DFT results

compound & system & method & remark & ionization potential (IP) [eV] \\
\hline
NbSe$_2$Cl$_2$ & atomically thin sheet, -2% in-plane uniaxial strain perpendicular to the shortest lattice vector & GGA-PBEsol & - & 5.24 \\
SnS$_2$ & atomically thin sheet, in-plane ε$_{xx}$ = ε$_{yy}$ = +3% & PBEsol+D3(BJ) & - & 6.92 \\
YTeCl & atomically thin sheet & HSE & doubtful & 6.58 \\
SnMoS$_4$ & atomically thin sheet & optPBE-vdW & - & 6.05 \\